TiTaCoRuAl4 in Pmm2 by OFR2 (remark: doubtful: it includes the strain energy of another functional's geometry) -> formation energy referenced to the P4mm phases of TiTaCo2Al4 and TiTaRu2Al4 3.659 meV atom⁻¹